First-principles data

When MoBr₆ in No. 148 (under 4 GPa pressure) is calculated with DFT (LDA) (remark: without LO-TO splitting), the ω_max(Γ) is 247 1/cm. We ran DFT (LDA) on Na₂LiAsSe₄ in No. 82 (remark: without LO-TO splitting) and found that its ω_max(Γ) is 395 1/cm. We ran Stillinger-Weber (force field) on Zn₂HgSe₂Te in No. 8 (shear strain of +2.25% between the [100] and [010] directions) (remark: without LO-TO splitting) and found that its ω_max(Γ) is 321 1/cm. We ran EAM (force field) on MgPd₃Ni₂ in No. 164 (remark: without LO-TO splitting) and found that its ω_max(Γ) is 375 1/cm. When Nb₂AuC in No. 194 is calculated with hybrid DFT (HSE06) (remark: without LO-TO splitting), the ω_max(Γ) is 665 1/cm. When RbHI₂ in No. 140 (with the lattice vectors of CsHI₂) is calculated with DFT-PBEsol (remark: without LO-TO splitting), the ω_max(Γ) is 867 1/cm. We ran DFT-PBEsol on Pb₇Si in No. 160 (remark: without LO-TO splitting) and found that its ω_max(Γ) is 256 1/cm. We ran hybrid DFT (HSE06) on Hf₄ZrRh in No. 123 (remark: without LO-TO splitting) and found that its ω_max(Γ) is 163 1/cm. We ran r2SCAN+D3(BJ) on NbWSSe₃ in No. 156 (remark: without LO-TO splitting) and found that its ω_max(Γ) is 404 1/cm. We ran PET-OMAD-S (machine-learned potential) on In₄BNP₄ in No. 160 (remark: without LO-TO splitting) and found that its ω_max(Γ) is 698 1/cm. We ran DFT-PBEsol on TaPdIn in Cmcm (remark: without LO-TO splitting) and found that its ω_max(Γ) is 201 1/cm. When InGaAlP₃ in No. 8 is calculated with GFN1-xTB (tight binding) (remark: without LO-TO splitting), the ω_max(Γ) is 395 1/cm. We ran PET-OMat-S (machine-learned potential) on Si₃C in No. 12 (biaxially strained by -0.75% in the (001) plane) (remark: without LO-TO splitting) and found that its ω_max(Γ) is 685 1/cm. When Ge₇C in No. 25 is calculated with hybrid DFT (HSE06) (remark: without LO-TO splitting), the ω_max(Γ) is 615 1/cm. When BeCdZn₂Te₄ in No. 160 is calculated with DFT-PBEsol (remark: without LO-TO splitting), the ω_max(Γ) is 468 1/cm. When MgYNS in No. 123 is calculated with PET-OMat-S+D3(BJ) (machine-learned potential) (remark: without LO-TO splitting), the ω_max(Γ) is 386 1/cm.